Simulation summary

* monoclinic Ag6 Mg2 Zn3 in C2/m, no. 12: r2SCAN atomic volume 16.9 Å^3/atom
* Hf2MoB6 in P6/mmm: r2SCAN atomic volume 9.5 Å^3/atom
* orthorhombic Al2 Hf1 Zr1 in Amm2, no. 38: r2SCAN atomic volume 19.2 Å^3/atom
* orthorhombic UGe2 (uranium digermanide) in Cmmm, no. 65: r2SCAN atomic volume 21.2 Å^3/atom
* monoclinic Hg2 S6 Ti1 V2 in C2/m, no. 12: r²SCAN+rVV10 atomic volume 22.0 Å^3/atom
* orthorhombic Ce2 La1 Pd2 Rh2 Si4 in Immm, no. 71: r2SCAN atomic volume 19.5 Å^3/atom
* cubic Ir1 Mn1 V1 Zn1 in F-43m, no. 216: r2SCAN atomic volume 13.6 Å^3/atom
* orthorhombic Pa1 Pt1 Rb1 Te3 in Cmcm, no. 63: r²SCAN+rVV10 atomic volume 31.7 Å^3/atom